## low-density a-InGaZnO₄ model with ρ = 5.24 g·cm⁻³, O vacancy holding one H (charge 0; as H on metal; the missing O was bonded to 1 In, 1 Ga and 1 Zn; nearest metals Zn at 2.1 Å, Ga at 2.2 Å, In at 2.3 Å, Zn at 2.8 Å and In at 3.0 Å)
HSE06 on r²SCAN geometries results
remark: not checked against measurements; a learned potential made the glass; this form is never the stable one in HSE06
rms width of the whole ESR spectrum from In, Ga and H hyperfine coupling: 714.0 mT
rms width of the whole ESR spectrum from In, Ga and H hyperfine coupling with the dominant nucleus omitted: 8.2 mT
PR_spin (fraction of cell, ≈170 atoms): 0.022